Simulation summary

[DD-r2SCAN] m-hafnia, B interstitial, spin-polarized, total moment 1 μB at charge state 0 and 0 μB at charge state -1 (remark: one charge is never the lowest (negative U)): (0/-1) defect level above the top of the valence band = 5.28 eV, (0/-1) defect level below the bottom of the conduction band = 1.30 eV
[HSE06] anatase titania, substitutional Mn on the Ti site, most stable configuration of each charge state (remark: not checked against measurements): (0/-1) defect level above the top of the valence band = 2.38 eV, linear pressure coefficient of ε(0/-1) − E_VBM = 34 meV/GPa, pressure coefficient of the depth of the (0/-1) charge transition level below the conduction band edge = -35 meV/GPa
[rev-vdW-DF2] N substituting for S in an isolated 2H-WS₂ monolayer biaxially compressed by 2% (remark: such values missed their lab check): (+1/0) defect level above the top of the valence band = -0.39 eV, (+1/0) defect level below the bottom of the conduction band = 2.26 eV, ε(+1/0) vs. vacuum = -6.23 eV, (0/-1) defect level above the top of the valence band = 0.70 eV, (0/-1) defect level below the bottom of the conduction band = 1.17 eV, ε(0/-1) vs. vacuum = -5.14 eV
[HSE06] 4H-silicon carbide in P6₃mc, substitutional W on the Si site, most stable configuration of each charge state (remark: not checked against measurements): (+1/0) defect level above the top of the valence band = 1.68 eV, linear pressure coefficient of ε(+1/0) − E_VBM = 9 meV/GPa, pressure coefficient of the depth of the (+1/0) charge transition level below the conduction band edge = -6 meV/GPa; vs measured: SiC (4H, P63mc): defect level below the conduction band = 1.45 eV (for W, deep donor (+/0), approximate optical photoionization threshold, photo-induced absorption threshold)
[G0W0 from r2SCAN + r2SCAN+rVV10 relaxation energies] alpha-germanium monotelluride in R3m, substitutional Al on the Ge site (remark: spin-orbit coupling matters here, and is left out; a charge may not be stable; not converged with the cell's size; not checked against measurements): (0/-1) defect level above the top of the valence band = 0.38 eV
[DD-RSH-CAM] tetragonal zirconium dioxide in P4₂/nmc, substitutional S on the O site (remark: an unsure finite-size correction): (+6/+2) defect level above the top of the valence band = 3.16 eV, (+6/+2) defect level below the bottom of the conduction band = 3.51 eV
[HSE06] α-quartz silicon dioxide, O vacancy next to substitutional Sn on the Si site, spin-polarized, total moment 1 μB at charge state -1 and 0 μB at charge state -2 (remark: the same atoms are lower as another defect): (-1/-2) defect level above the top of the valence band = 7.09 eV, (-1/-2) defect level below the bottom of the conduction band = 0.74 eV
[G0W0 from r2SCAN + r2SCAN relaxation energies] ferroelectric lithium tantalate, substitutional Ga on the Ta site (remark: the carriers may be the host's own; a charge may not be stable; the host's gap is unsure; the carriers probably lie mostly on the host's atoms; a doubtful quasiparticle; not converged with the cell's size; not checked against measurements): (+4/+3) defect level above the top of the valence band = 0.18 eV
[HSE06] α-Si3N4 in P31c, interstitial As (remark: a lower state may be missing; a charge may not be stable; the host's gap may be too narrow; this method missed its lab check): (-1/-2) defect level above the top of the valence band = 4.94 eV, (-1/-2) defect level below the bottom of the conduction band = 1.19 eV, (-2/-3) defect level above the top of the valence band = 5.06 eV, (-2/-3) defect level below the bottom of the conduction band = 1.07 eV
[DD-r2SCAN] monoclinic gallium(III) oxide, substitutional Mn on the Ga site, most stable configuration of each charge state (remark: not checked against measurements): (0/-1) defect level above the top of the valence band = 3.99 eV, linear pressure coefficient of ε(0/-1) − E_VBM = 36 meV/GPa, pressure coefficient of the depth of the (0/-1) charge transition level below the conduction band edge = 9 meV/GPa
[r2SCAN] an extra In atom in silicon-rich hydrogenated amorphous silicon nitride (SiN:H) with 13% H, mean over cells' lowest sites (remark: not checked against measurements; the glass is a bond-switching model; a charge between them is left out, as it didn't stay on the guest; inside a band): (+3/+1) defect level above the top of the valence band = -0.38 eV
[DD-RSH-CAM] fluorite calcium fluoride, N interstitial (remark: a lower state may be missing; the host's gap may be too wide; this method missed its lab check): (+1/0) defect level above the top of the valence band = 6.79 eV, (+1/0) defect level below the bottom of the conduction band = 6.55 eV, (0/-1) defect level above the top of the valence band = 7.59 eV, (0/-1) defect level below the bottom of the conduction band = 5.75 eV, (-1/-2) defect level above the top of the valence band = 9.40 eV, (-1/-2) defect level below the bottom of the conduction band = 3.94 eV
[dielectric-dependent range-separated hybrid r2SCAN] Na on Sn's site in free-standing monolayer 1T-SnS2 (remark: such values missed their lab check): (-1/-2) defect level above the top of the valence band = 3.23 eV, (-1/-2) defect level below the bottom of the conduction band = 0.36 eV, ε(-1/-2) vs. vacuum = -4.80 eV
[G0W0 from r2SCAN + r2SCAN+rVV10 relaxation energies] h-BN in P63/mmc, Pd on B's site (remark: less sure for a partly filled d or f shell; an unsure finite-size correction; the host's gap may be too narrow; not converged with the cell's size; not checked against measurements): (-2/-3) defect level above the top of the valence band = 5.46 eV
[HSE06] Ni on Mo's site in free-standing monolayer 2H-MoTe2 (remark: such values missed their lab check): (0/-1) defect level above the top of the valence band = 0.87 eV, (0/-1) defect level below the bottom of the conduction band = 0.70 eV, ε(0/-1) vs. vacuum = -4.35 eV
[HSE06] adsorbed Ti atom (Ti_ad) on free-standing monolayer 1T-ZrS₂ (remark: such values missed their lab check): (0/-1) defect level above the top of the valence band = 1.93 eV, (0/-1) defect level below the bottom of the conduction band = 0.12 eV, ε(0/-1) vs. vacuum = -5.17 eV, (-1/-2) defect level above the top of the valence band = 2.22 eV, (-1/-2) defect level below the bottom of the conduction band = -0.16 eV, ε(-1/-2) vs. vacuum = -4.89 eV
[HSE06] a-InGaZnO (In:Ga:Zn = 4:1:1) with one O atom replaced by N, original local environment of the O site: 1 Ga at 2.00 Å, 1 Zn at 2.07 Å, 2 In at 2.27 and 2.30 Å (remark: a learned potential made the glass; not checked against measurements, and a related check on crystals missed; one site in one model): (+1/-1) defect level above the top of the valence band = 2.15 eV
[G0W0 from r2SCAN + r2SCAN relaxation energies] triclinic HZO in P-1, W interstitial, ordered alloy (remark: a lower state may be missing; spin-orbit coupling matters here, and is left out; less sure for a partly filled d or f shell; an unsure finite-size correction; the host's gap may be too narrow; not converged with the cell's size; not checked against measurements): (+6/+5) defect level above the top of the valence band = 1.06 eV, (+5/+4) defect level above the top of the valence band = 1.88 eV, (+4/+3) defect level above the top of the valence band = 2.37 eV
[HSE06] orthorhombic disilicon dinitride oxide in Cmc2₁, substitutional F on the N site (remark: a charge may not be stable; the host's gap may be too narrow): (0/-1) defect level above the top of the valence band = 4.60 eV, (0/-1) defect level below the bottom of the conduction band = 2.00 eV, (-1/-2) defect level above the top of the valence band = 4.61 eV, (-1/-2) defect level below the bottom of the conduction band = 1.99 eV
[r2SCAN] tetragonal zirconium orthosilicate in I4₁/amd, H interstitial next to the O vacancy, most stable configuration of each charge state (remark: not checked against measurements): (-1/-2) defect level above the top of the valence band = 4.73 eV, linear pressure coefficient of ε(-1/-2) − E_VBM = 22 meV/GPa, pressure coefficient of the depth of the (-1/-2) charge transition level below the conduction band edge = 5 meV/GPa
[DD-r2SCAN] monoclinic IGZO in P2/m, substitutional Re on the Ga site, cation-ordered structure, total magnetic moment 1 μB for q = +3 and 2 μB for q = +2: (+3/+2) defect level above the top of the valence band = 1.53 eV, (+3/+2) defect level below the bottom of the conduction band = 2.55 eV
[DD-RSH-CAM] YAG (yttrium aluminum garnet) in Ia-3d, substitutional W on the Y site (remark: spin-orbit coupling matters here, and is left out; less sure for a partly filled d or f shell; the host's gap may be too wide): (+3/+2) defect level above the top of the valence band = 2.33 eV, (+3/+2) defect level below the bottom of the conduction band = 5.76 eV, (+2/+1) defect level above the top of the valence band = 3.87 eV, (+2/+1) defect level below the bottom of the conduction band = 4.22 eV, (+1/0) defect level above the top of the valence band = 5.82 eV, (+1/0) defect level below the bottom of the conduction band = 2.27 eV
[HSE06 + a hydrogenic model with r2SCAN's band mass] wurtzite zinc(II) oxide, substitutional B on the Zn site (remark: the host's gap may be too narrow; this method missed its lab check): (+1/0) defect level above the top of the valence band = 2.51 eV, (+1/0) defect level below the bottom of the conduction band = 0.03 eV
[r2SCAN+rVV10 with HSE06 band edges] 2H-MoSe2 in P63/mmc, La on Mo's site (remark: the carriers may be the host's own; less sure for a partly filled d or f shell; this method missed its lab check): (-1/-2) defect level above the top of the valence band = 0.79 eV, (-1/-2) defect level below the bottom of the conduction band = 0.60 eV
[r2SCAN with HSE06 band edges + a hydrogenic model with r2SCAN's band mass] cubic aluminium phosphide, substitutional Be on the Al site (remark: this method missed its lab check): (0/-1) defect level above the top of the valence band = 0.14 eV, (0/-1) defect level below the bottom of the conduction band = 2.14 eV
[DD-RSH-CAM] zinc-blende InSb in F-43m, interstitial N (remark: an unsure finite-size correction; a lower state may be missing; spin-orbit coupling matters here, and is left out; this method missed its lab check): (+1/0) defect level above the top of the valence band = 0.17 eV, (+1/0) defect level below the bottom of the conduction band = 0.27 eV
[DD-PBE0 on r2SCAN geometries] extra strontium atom in CH₂-bridged organosilicate glass (SiCOH) with a CH₂ bridge fraction of 0.25, ensemble mean over amorphous models, lowest-energy site in each (remark: not checked against measurements; the glass is a bond-switching model): (+2/0) defect level above the top of the valence band = 5.38 eV
[HSE06] zinc-blende SiGe in F-43m, Fe on Si's site, an ordered alloy, net spin 4 μB at charge 0 and 5 μB at charge -1 (remark: the spin is unsure): (0/-1) defect level above the top of the valence band = 0.19 eV, (0/-1) defect level below the bottom of the conduction band = 0.90 eV
[HSE06 on r2SCAN geometries] excess Co atom dissolved in methylated organosilicate (SiCOH), one –CH3 per Si, ensemble mean over amorphous models, lowest-energy site in each (remark: not checked against measurements; the glass is a bond-switching model): (+2/+1) defect level above the top of the valence band = 1.97 eV, (+1/0) defect level above the top of the valence band = 4.27 eV, (0/-1) defect level above the top of the valence band = 5.20 eV
[dielectric-dependent range-separated hybrid r2SCAN] V_Hf defect in a suspended 1T-HfSe₂ monolayer (remark: one charge is never the lowest in HSE06 (negative U); such values missed their lab check): (0/-1) defect level above the top of the valence band = 1.36 eV, (0/-1) defect level below the bottom of the conduction band = 0.69 eV, ε(0/-1) vs. vacuum = -5.13 eV, (-1/-2) defect level above the top of the valence band = 1.18 eV, (-1/-2) defect level below the bottom of the conduction band = 0.88 eV, ε(-1/-2) vs. vacuum = -5.32 eV
[DD-r2SCAN] α-Al2O3 in R-3c, vacancy of Al next to interstitial H, in its lowest form at each charge (remark: not checked against measurements): (-1/-2) defect level above the top of the valence band = 2.85 eV, linear pressure coefficient of ε(-1/-2) − E_VBM = 4 meV/GPa, pressure coefficient of the depth of the (-1/-2) charge transition level below the conduction band edge = 47 meV/GPa
[DD-PBE0 on r2SCAN geometries] interstitially incorporated Cu in amorphous TiO₂, ensemble mean over amorphous models, lowest-energy site in each (remark: not checked against measurements; a learned potential made the glass): (+2/+1) defect level above the top of the valence band = 2.58 eV